First-principles data

With AM05, we obtain for ordered Cd0.75Zn0.25O (space group P-43m, no. 215) a formation energy of -1.11 eV per atom.
Calculations on TiNi4Ga (space group C2/m, no. 12) with GGA-PBEsol yield a volume of 11.6 Å³ per atom.
Calculations on Li2AuGa (space group F-43m) with GGA-PBEsol yield an electron-phonon coupling constant λ of 0.446 and an electrons' mean free path at 300 K of 10.91 nm.
With PET-OMAD-S+D3(BJ) (machine-learned potential), we obtain for Zr3SSe5 (space group P3m1, no. 156) (at 1 GPa) (remark: without LO-TO splitting) a highest zone-center phonon of 332 cm⁻¹.
With MACE-MPA-0 (machine-learned potential), we obtain for LaScCu2O2Te2 (space group P4mm, no. 99) a volume of 19.2 Å³ per atom.
With TASK, we obtain for Pt2Ge (space group I4/mmm, no. 139) (on the lattice of Pt2Si) a calculated band gap of 0.00 eV.
With HSE, we obtain for TaNbC (space group Fmmm) (remark: without LO-TO splitting) a highest zone-center phonon of 512 cm⁻¹.
With SevenNet-0 (machine-learned potential), we obtain for KNbF6 (potassium hexafluoroniobate) (space group Fm-3m, no. 225) a lowest optical phonon at the zone centre (negative if imaginary) of 35.20 cm⁻¹.
With r²SCAN, we obtain for Rh5Cu (space group P4/mmm, no. 123) a phonon-limited resistivity at 300 K of 9.2 μΩ cm.
With GGA-PBEsol, we obtain for Zr3Pt2LiZn3 (space group P-62m, no. 189) a formation energy of -0.61 eV per atom.
Calculations on In4NP2As (space group Pmm2, no. 25) with r²SCAN yield a lattice constant a of 4.041 Å, a lattice constant b of 8.181 Å, a lattice constant c of 5.658 Å, a density of 5.417 g/cm³, a mean distance to the nearest neighbour of 2.379 Å and a mean distance from In to its nearest neighbour of 2.301 Å.
With HSE, we obtain for ordered In0.4Al0.6As (space group Imm2, no. 44) a calculated band gap of 1.75 eV.
With MACE-MPA-0 (machine-learned potential), we obtain for LaBiAl2O6 (space group I4mm) a volume of 11.4 Å³ per atom.
With PET-OMAD-S (machine-learned potential), we obtain for ordered Ge0.75Sn0.25O2 (space group P2/m, no. 10) a shear modulus (Hill average) of 120.9 GPa, a Young's modulus (Hill average) of 305.6 GPa, a Poisson's ratio (Hill average) of 0.264, a longitudinal speed of sound in a polycrystal of 7.688 km/s, a transverse speed of sound in a polycrystal of 4.354 km/s and an elastic Debye temperature of 667.2 K.
With HSE, we obtain for CaSn2Te3 (space group P-3m1, no. 164) a calculated band gap of 0.97 eV.
With GGA-PBEsol, we obtain for SnHgSe2 (space group R3m) a formation energy of -0.25 eV per atom.
Calculations on OsAu5 (space group Cmmm) with GGA-PBEsol yield a formation energy of 0.43 eV per atom.
With r²SCAN, we obtain for CdAl2Se4 (cadmium aluminum selenide) (space group Cccm, no. 66) a formation energy of -0.81 eV per atom.
With HSE, we obtain for Cu3Te2 (space group R32, no. 155) (on the lattice of Pd3Te2) a calculated band gap of 0.00 eV.
Calculations on RbInMo2O8 (space group P-3m1) with r²SCAN yield a calculated smallest direct gap of 4.626 eV.
With GW (G0W0 from r2SCAN), we obtain for Na2CaCl4 (space group C2/m, no. 12) a calculated band gap of 8.29 eV.
Calculations on PbSi5C6 (space group P31m, no. 157) with GGA-PBEsol (remark: without LO-TO splitting) yield a highest zone-center phonon of 877 cm⁻¹.
With SCAN, we obtain for Ag2HgGeS4 (space group I-4, no. 82) (remark: doubtful: it includes the strain energy of another functional's geometry) a formation energy of -0.30 eV per atom.
With GGA-PBEsol, we obtain for Zr3CN (space group R32) a bulk modulus of 198 GPa.